DFT-r2SCAN gives a (210)-oriented Al1 Au1 V6 surface in Pm-3 a surface energy of 2.29 J/m².
r2SCAN+rVV10 predicts that a (011)-oriented I3 La1 surface in Cmcm has a surface energy of 0.22 J/m².
DFT-r2SCAN predicts that a (10-11)-oriented Fe1 N3 Sr3 surface in P6$_{3}$/m has a surface energy of 0.83 J/m².
DFT-r2SCAN predicts that a (101)-oriented Si4 W3 Zr2 surface in Pnma has a surface energy of 2.07 J/m².
DFT-r2SCAN predicts that a (110)-oriented I1 Nd3 O7 surface in C222$_{1}$ (remark: perhaps lowered by a distortion) has a surface energy of 0.71 J/m².
r2SCAN+rVV10 gives a (131)-oriented Ge2 Sc1 surface in Cmcm a surface energy of 1.34 J/m².
r2SCAN+rVV10 gives a (01-15)-oriented Li1 O6 Ta1 Te1 surface in R3 a surface energy of 1.59 J/m².
DFT-r2SCAN predicts that the (10-12) surface of Hf3ZrN4 in P63/mmc has a surface energy of 2.09 J/m².
DFT-r2SCAN predicts that a (102)-oriented chalcopyrite CdSiAs$_{2}$ surface has a surface energy of 0.65 J/m².
DFT-r2SCAN gives a (211)-oriented Sb3 Sc4 surface in I-43d a surface energy of 1.06 J/m².
r2SCAN+rVV10 gives a (101)-oriented La4 O4 Sb3 surface in I4/mmm a surface energy of 0.75 J/m².
DFT-r2SCAN gives a (211)-oriented Hf2 Nb1 Si2 surface in P4/mbm a surface energy of 2.26 J/m².
DFT-r2SCAN gives a (110)-oriented inverse perovskite Er$_{3}$InN surface a surface energy of 1.55 J/m².
r2SCAN+rVV10 predicts that a (211)-oriented Ca1 Nd2 Te4 surface in I-42d (remark: perhaps lowered by a distortion) has a surface energy of 0.63 J/m².
DFT-r2SCAN predicts that the (101) surface of Mn2Fe3Al4 in C2/m has a surface energy of 1.81 J/m².
r2SCAN+rVV10 predicts that a (11-21)-oriented Mg5 Sr1 surface in P6/mmm has a surface energy of 0.78 J/m².